First-principles data

formula; space group; case; theory; remark; result
Sb₂STe₂; Cm; point defect Se_S (3-fold site), 1 out of 6; DFT (LDA); doubtful: it includes the strain energy of another functional's geometry; substitution energy 0.04 eV
Hf₅CdSi₄; Imma; pair in the far arrangement; AM05; -; density of states within about 0.4 eV of the Fermi level 0.539 states/eV per atom
(100)-oriented YTaGe surface; P4/nmm; film thickness 6.0 Å; r²SCAN+SOC; -; density of states within about 0.2 eV of the Fermi level 1.115 states/eV per atom
Cu₂CdGeS₂Se₂; C2; point defect Zn_Cu, 1 out of 8; DFT-HSE06; -; calculated gap between filled and empty levels 0.000 eV
(100)-oriented ZnAl surface; P4/nmm; film thickness 9.8 Å; HISS; doubtful: it includes the strain energy of another functional's geometry; surface energy 0.94 J/m²
Co₂Ni₃Cu; P-3m1; neutral point defect V_Ni, 36-atom host supercell; DFT-r2SCAN; -; "mean outward shift of the defect site's first shell of neighbours -0.022 Å; largest shift of a host atom 0.058 Å"
SrPd2GaSi; P4/nmm; (100) surface, 8.6 Å film; DFT (LDA); doubtful: it includes the strain energy of another functional's geometry; surface energy 1.16 J/m²
Ag₃Al₅; P3m1; -; WC; -; density of states within about 0.4 eV of the Fermi level 0.361 states/eV per atom
NbIr3; Pm-3m; -; MS-B86bl; -; density of states within about 0.4 eV of the Fermi level 0.416 states/eV per atom
(010)-oriented NbPdSi surface; Pnma; film thickness 9.4 Å; rMS-RPBEl; -; work function 4.23 eV
AgCd₂GaTe₄; I-42m; point defect Ge_Ga, 1 out of 4; SevenNet-l3i5 (machine-learned potential); -; substitution energy 0.94 eV
Ti2WAl; Fm-3m; (110) surface, 11.1 Å film; HSE12; -; calculated band gap 0.00 eV
(010)-oriented K₂CdSbH surface; P2₁/m; film thickness 7.2 Å; mBEEF; -; electron affinity 2.04 eV
TiTaSe₄; C2/m; -; DFT (LDA); doubtful: it includes the strain energy of another functional's geometry; formation energy -0.76 eV per atom
(001)-oriented CuGaOS surface; P2₁/c; film thickness 14.7 Å; DFT-r2SCAN; -; electron affinity 4.01 eV
Sb2AsSe2; C2/m; sheet, 1 layer; HSE12s+SOC; -; calculated band gap 1.07 eV
LaAg₄Sn; F-43m; neutral point defect Sn_Ag, 24-atom host supercell; OFR2; -; density of states within about 0.4 eV of the Fermi level 0.493 states/eV per atom
(11-20)-oriented YAgS₂ surface; P3m1; film thickness 4.0 Å; DFT-r2SCAN; -; electron affinity 3.11 eV
(100)-oriented BaRhGe₃ surface; I4mm; film thickness 6.8 Å; r²SCAN+D3(BJ)-ATM; -; surface energy 0.96 J/m²
Ag₆Cu₃AlIn₂; C2/m; -; DFT-PBEsol; -; formation energy -0.01 eV per atom
Ca₅LaAg₄Ga₂; P4/mmm; middle dopant–dopant configuration; DFT (LDA); -; density of states within about 0.4 eV of the Fermi level 0.687 states/eV per atom
BC₂V₆; R-3; -; PET-MAD-S 1.6 (machine-learned potential); -; formation energy -0.47 eV per atom
Ti₂BN; Cmcm; -; DFT-PBEsol; -; formation energy -1.45 eV per atom
Ca₂PtO₄; Cmmm; neutral point defect V_O (4-fold site), 28-atom host supercell; r²SCAN+D3(BJ); -; "calculated widest gap near the Fermi level 0.960 eV; calculated gap between filled and empty levels 0.813 eV"